β-Si<sub>3</sub>N<sub>4</sub>(0001) covered with NH<sub>2</sub> (6.0 nm⁻²) and NH (6.0 nm⁻²), band of the Si-N stretch of NH2 bonded to Si (3 modes per cell) at the reacting site after the step N-H* + HfBr4 → N-HfBr3* + HBr, cell covering 1.5 square nanometres; PBEsol (remark: such values missed their lab check in r2SCAN+rVV10; the product may have lower forms; less sure, as it couples to atoms that were held); intensity-weighted harmonic frequency ΣI_iω_i/ΣI_i 828 cm-1
alpha-quartz germania, vacancy-hydrogen pair (V<sub>O</sub>–H<sub>i</sub>), charge -1, C2 symmetry, local vibrational mode: the 2nd highest of 4, a bend or wag of H across its bond to O; r²SCAN (remark: the structure may be metastable in r2SCAN); harm. freq. 1090 cm-1; harmonic frequency with the defect's H replaced by D 780 cm-1; harmonic vibrational frequency with ¹⁸O substituted for ¹⁶O at an O site 0.97 Å from the defect H atom 1089 cm-1
α-cristobalite SiO<sub>2</sub>(101) surface with 4.9 single silanol groups per nm², band of the O-H stretch of weakly hydrogen-bonded OH bonded to Si (the lower in wavenumber of 2 such; 2 modes per cell) at the reacting site before the step O-H* + SiMe3Cl → O-SiMe2Cl* + CH4, cell covering 1.6 square nanometres; PBEsol (remark: such values missed their lab check in r2SCAN+rVV10); intensity-weighted harmonic frequency ΣI_iω_i/ΣI_i 3491 cm-1
Ru(0001) with hcp-site O at one-quarter-monolayer coverage in a (2×2) arrangement, band of the C-C stretch of CH bonded to two C and Pt (mixed with the bend of CH bonded to two C and Pt; the 2nd highest in wavenumber of 3 such; 2 modes per cell) at the reacting site after the step Pt(MeCp)Me3 → Pt(MeCp)Me2* + Me*, cell covering 1.0 square nanometres; PBEsol (remark: such values missed their lab check in r2SCAN+rVV10; the product may have lower forms); intensity-weighted harmonic frequency ΣI_iω_i/ΣI_i 1334 cm-1
bare Mo(110) surface, band of the rock of CH3 bonded to Mo and Si (mixed with the rock of CH3 bonded to Si; the highest in wavenumber of 3 such; one mode per cell) at the reacting site after the step SiHMe3 → SiMe3* + H*, cell covering 1.1 square nanometres; r²SCAN+rVV10 (remark: such values missed their lab check in r2SCAN+rVV10; the product may have lower forms); harm. freq. 848 cm-1; harmonic wavenumber with deuterium substituted for hydrogen 685 cm-1
hydroxylated m-HfO<sub>2</sub>(-111) with 2.3 terminal and 2.3 bridging OH groups per nm², band of the bend of CH bonded to two C and Hf (mixed with the bend of OH bonded to two Hf; the 6th highest in wavenumber of 6 such; 7 modes per cell) at the reacting site after the step O-H* + HfCp2Cl2 → O-Hf(C5H5)2Cl* + HCl, cell covering 1.3 square nanometres; rev-vdW-DF2 (remark: such values missed their lab check in r2SCAN+rVV10; the product may have lower forms); intensity-weighted harmonic frequency ΣI_iω_i/ΣI_i 797 cm-1
Ir(111) + 1/4 ML O (fcc hollows, 2×2), band of the C-C stretch of CH bonded to two C and Ru (the lower in wavenumber of 2 such; one mode per cell) at the reacting site after the step RuCp2 → Ru(C5H5)* + C5H5*, cell covering 1.0 square nanometres; PBEsol (remark: such values missed their lab check in r2SCAN+rVV10; the product may have lower forms); harm. freq. 1113 cm-1
amorphous InGaZnO<sub>4</sub> surface with 6.9 OH groups per nm², band of the antisymmetric deformation of SiH3 bonded to O (mixed with the umbrella of SiH3 bonded to O; Si-O stretch of O bonded to Ga and Si; the higher in wavenumber of 2 such; one mode per cell) at the reacting site before the step O-SiH3* + H2O → O-SiH2(OH)* + H2 (earlier: SiH3(NiPr2) binds at O-H and loses NiPr2 as HNiPr2), cell covering 1.2 square nanometres; PBEsol (remark: such values missed their lab check in r2SCAN+rVV10; one small patch, and a learned potential made the glass); harm. freq. 939 cm-1
wurtzite gallium nitride (P6<sub>3</sub>mc, #186), aluminum-nitrogen pair (Al<sub>Ga</sub>–N<sub>i</sub>), charge +1, Cs symmetry, local vibrational mode: the highest of 6, mainly a stretch of N-N; PBEsol at r²SCAN's lattice; harm. freq. 1488 cm-1
bare Al(111), band of the Al-Cl stretch of Cl bonded to Al and Mo (3 modes per cell) at the reacting site after the step MoOCl4 → MoOCl3* + Cl*, 1.1 nm² cell; PBEsol (remark: such values missed their lab check in r2SCAN+rVV10; the product may have lower forms); intensity-weighted harmonic frequency ΣI_iω_i/ΣI_i 315 cm-1
Ge(111) with 100% of its topmost atoms present as Ge–H (one H each), band of the Ge-H stretch of GeH bonded to three Ge (4 modes per cell) at the reacting site after the step Ge-H* + MoO2Cl2 → Ge-MoO2Cl* + HCl, cell covering 1.2 square nanometres; rev-vdW-DF2 (remark: the product may have lower forms); intensity-weighted harmonic frequency ΣI_iω_i/ΣI_i 1981 cm-1
4H-silicon carbide (P6<sub>3</sub>mc, #186), chlorine-phosphorus pair (ClC–PSi), 4H polytype, charge +1, Cs symmetry, local vibrational mode: the 2nd highest of 3, mostly of atoms other than the defect's P, in a phonon gap; r²SCAN (remark: its lab check passed, but had no case like this); harm. freq. 673 cm-1; harmonic wavenumber for ¹²C → ¹³C isotopic substitution at a site 1.81 Å from the P atom of the defect 656 cm-1